Simulation summary

r2SCAN gives rhombohedral CsZn2(BO3)Cl2 [R32] (at 300 K) a 50% thermal conductivity accumulation frequency of 47 cm-1.
r2SCAN gives the Mössbauer hyperfine parameters of 197Au in tetragonal Ti3Cu2Au2 [I4/mmm] an Au quadrupole splitting of -1.80 mm/s, an electric field gradient Vzz at Au of -16.9 ×10²¹ V/m² and an EFG asymmetry parameter η at the Au site of 0.00.